Computed values

Formula & Symmetry & Functional & σ_abs/V for a small spherical nanoparticle in water at λ = 400–700 nm [μm²/μm³] & σ_abs/V for a small spherical nanoparticle in water at λ = 700–1350 nm [μm²/μm³] \\
\hline
Zr2Pt9Zn & P4/mmm, #123 & r2SCAN meta-GGA & 8.2 & 2.7 \\